First-principles data

gaseous TiCpBr3⁺, doublet, cation of: tribromo(cyclopentadienyl)titanium by ωB97X-D3(BJ) => E_ZPE 2.426 eV
gaseous GaCl2(OSiH3)⁺, doublet, cation of: dichloro(siloxo)gallium by ωB97X-D3(BJ) => E_ZPE 0.838 eV, minimum harmonic frequency ω_min 72 1/cm, max. harmonic vib. freq. 2346 1/cm
gaseous C4F10, name: decafluorobutane by ωB97X-D3(BJ) => E_ZPE 1.495 eV
gaseous PEt2, name: diethylphosphorus by ωB97X-D3(BJ) => E_ZPE 3.597 eV
gaseous ZrCl2(NEtMe)⁺, singlet, rearranged, cation of: dichloro(ethylmethylamido)zirconium by ωB97X-D3(BJ) => E_ZPE 3.091 eV
gaseous InF3(CO)⁻, doublet, anion of: carbonyltrifluoroindium by ωB97X-D3(BJ) (remark: the ion is at best metastable) => E_ZPE 0.289 eV, minimum harmonic frequency ω_min 46 1/cm, max. harmonic vib. freq. 1878 1/cm
gaseous Zr(NEtMe)2, name: bis(ethylmethylamido)zirconium by ωB97X-D3(BJ) (remark: a ground state's spin is unsure) => E_ZPE 6.007 eV
gaseous Ta(NtBu)(NEt2)⁻, doublet, anion of: (tert-butylimido)(diethylamido)tantalum by ωB97X-D3(BJ) => E_ZPE 7.176 eV
gaseous Sb(NH2)⁻, doublet, anion of: amidoantimony by ωB97X-D3(BJ) => E_ZPE 0.657 eV
gaseous Mo(CO)(PMe3), name: carbonyl(trimethylphosphine)molybdenum by ωB97X-D3(BJ) => E_ZPE 3.362 eV
gaseous Ni(dmamp)2, name: bis(1-dimethylamino-2-methyl-2-propoxo)nickel by ωB97X-D3(BJ) => E_ZPE 11.048 eV
gaseous (SiCl3)2O⁺, doublet, cation of: hexachlorodisiloxane by ωB97X-D3(BJ) => E_ZPE 0.471 eV